Computed values

r2SCAN+rVV10 run on Ba1 Pd2 Sb1 (#59) finished: elastic stiffness C11 = 131 GPa, elastic stiffness C12 = 28.2 GPa, elastic stiffness C13 = 40.2 GPa, elastic stiffness C22 = 81.4 GPa, elastic stiffness C23 = 42.1 GPa, elastic stiffness C33 = 85.5 GPa
DFT (r2SCAN) run on Au2 Mg8 Rh1 (#12) finished: modulus of rigidity = 27.6 GPa, Young's modulus = 72.2 GPa, lateral contraction ratio ν = 0.31, calculated density = 5.50 g/cm3, bulk modulus B = 62.8 GPa, A_U = 0.82